Calculated properties

r²SCAN run on (001)-oriented ZrTiPd surface (Amm2, no. 38) finished: r²SCAN ΔE_ads(F) = -3.18 eV
r²SCAN run on tricopper arsenide (Cu3As) (Pm-3m, no. 221), (111) facet finished: r²SCAN ΔE_ads(F) = -0.66 eV
r²SCAN run on PuMnAl2 (Cmcm), (100) surface finished: r²SCAN ΔE_ads(F) = -2.436 eV
r²SCAN run on (001)-oriented HfFeSi2 surface (Immm, no. 71) finished: r²SCAN ΔE_ads(F) = -1.988 eV
r²SCAN run on (111)-oriented Hf6C5O surface (C2/m, no. 12) finished: r²SCAN ΔE_ads(F) = -2.898 eV
r²SCAN run on TiGaSi (Cmcm), (010) surface finished: r²SCAN ΔE_ads(F) = -2.02 eV
r²SCAN run on (001)-oriented ZrMnFe surface (Amm2, no. 38) finished: r²SCAN ΔE_ads(F) = -2.772 eV
r²SCAN run on (0001)-oriented Nb3SnC2 surface (P63/mmc, no. 194), slab: large finished: r²SCAN ΔE_ads(F) = -1.94 eV
r²SCAN run on (100)-oriented Zr5MnSb2 surface (I4/mcm, no. 140), slab: large finished: r²SCAN ΔE_ads(F) = -2.968 eV
r²SCAN run on α-Ta2C (P-3m1), (01-11) surface finished: r²SCAN ΔE_ads(F) = -2.336 eV
r²SCAN run on (103)-oriented Mn2Fe surface (I4/mmm, no. 139) finished: r²SCAN ΔE_ads(F) = -1.571 eV
r²SCAN run on (130)-oriented Zr3InN surface (Cmcm, no. 63) finished: r²SCAN ΔE_ads(F) = -2.797 eV
r²SCAN run on (102)-oriented MnCoAl2 surface (P4/mmm, no. 123) finished: r²SCAN ΔE_ads(F) = -1.567 eV
r²SCAN run on Cu7Au (Fm-3m), (111) surface finished: r²SCAN ΔE_ads(F) = -0.463 eV
r²SCAN run on Nb5Ga13 (Cmmm), (191) surface finished: r²SCAN ΔE_ads(F) = -1.673 eV
r²SCAN run on (0001)-oriented eta-Hf3N2 surface, slab: large finished: r²SCAN ΔE_ads(F) = -2.942 eV